DFT results

the delafossite copper gallium oxide (10-10) surface (space group R-3m) (thickness t = 5.1 Å) was studied in SevenNet-0 (machine-learned potential), where its surface energy equals 1.00 J/m².